Computed values

Crystal; Case; Functional; Remark; Result
Si(100)-(2×1), with one H on each dimer atom; "reaction Si-H* + HfCl4 → Si-Cl* + HfHCl3 at a full inhibitor layer of butylphosphonic acid (bound by BuPO3H2 + H* → PC4H10O3* + H2; 5.1 per nm²), less one molecule per cell,, 1.18 nm² cell"; HSE06-D3(BJ)//r²SCAN+rVV10; not checked against measurements; "apparent activation energy relative to the separated reactants 0.57 eV; transition-state energy relative to the adsorbed state 1.71 eV; shift of the transition-state energy by the inhibitor, inhibited less uninhibited surface, each at its best site 0.11 eV; energy change of reaction from isolated reactants to adsorbed products 0.25 eV; net reaction energy with reactants and products at infinite separation 1.19 eV"
reduced-density amorphous InGaZnO4 (ρ = 5.24 g cm⁻³); O atom (neighbours Ga at 1.86 Å (which has 4 O), Ga at 1.86 Å (4 O), In at 2.17 Å (5 O)), defect-free, quenched sample 3, 1 eV broadening, energy scale calibrated to ZnO's measured peak; LAK with a full core hole on r²SCAN geometries; "not checked against measurements; a learned potential made the glass"; "O K-edge XAS peak cross-section (1st of 3 peaks) 0.93 Mb; O K-edge XANES peak height (absolute cross section, 2nd of 3 peaks) 0.90 Mb; O K-edge XANES peak cross-section (peak 3 of 3) 0.55 Mb"
P42/nmc tetragonal ZrO2:(Ga,F), Ga on 12.5% of cation sites, F on 6.25% of anion sites; stress-free, one quasi-random Zr28Ga4O60F4 cell; r2SCAN meta-GGA; "not checked against measurements; the tetragonal cell is distorted, and is tetragonal only on average"; mean electronic dielectric constant 4.78
SiBCN (amorphous, 8 at% H, model formula Si28B24N54C8H10); reaction B-N + H2 → B-H + H-N of one molecule with one B-N bond, at one 1.55 Å bond picked for a low transition state, with the attacked B bonded to 3 N, and the leaving N to 2 B and 1 Si at angles of 105° and 118° to the bond, with the molecule beside it, before it reacts; r²SCAN+rVV10; the glass is a bond-switching model; "net charge on the attacked B by Bader partitioning 2.26 e; Bader charge q(N) of the leaving atom -2.28 e; Bader charge of the molecule-derived attacking H 0.00 e; AIM charge on the hydrogen atom being transferred -0.01 e"